{"formula": "Ru: the Ru(0001) surface with 1 N, 1 O, 1 Ru and 1 H added, structure 911a2d", "xc": "r2SCAN meta-GGA", "energy relative to the starting structure [eV]": -1.79}
{"formula": "Si: silicon with 2 N, 1 Si and 1 H added, in charge state +1, structure 88e163", "xc": "PBEsol", "energy relative to the starting structure [eV]": -1.29}
{"formula": "ZrO2: monoclinic ZrO2 with 2 Cl and 1 F added, and 2 O removed, in charge state +1, structure c04901", "xc": "PBEsol", "energy relative to the starting structure [eV]": -1.60}
{"formula": "HfO2: polar orthorhombic HfO2 with 1 N, 1 Ti and 1 H added, and 1 Hf and 2 O removed, in charge state +2, structure b661fc", "xc": "PBEsol", "energy relative to the starting structure [eV]": -1.13}